Simulation summary

r²SCAN gives MgGaO(BO3) (space group Pnma) a highest phonon frequency of 1499 cm-1, a highest longitudinal phonon frequency at gamma of 1499 cm-1, a mean phonon frequency of 506 cm-1, a Debye temperature of the mean phonon frequency of 971 K, a widest phonon gap of 169 cm-1 and a zero point energy of 94.1 meV/atom. r2SCAN+rVV10 gives monoclinic K2TeBr6 a highest phonon frequency of 223 cm-1, a highest longitudinal phonon frequency at gamma of 223 cm-1, a mean phonon frequency of 95 cm-1, a Debye temperature of the mean phonon frequency of 183 K, a widest phonon gap of 20 cm-1 and a zero point energy of 17.8 meV/atom.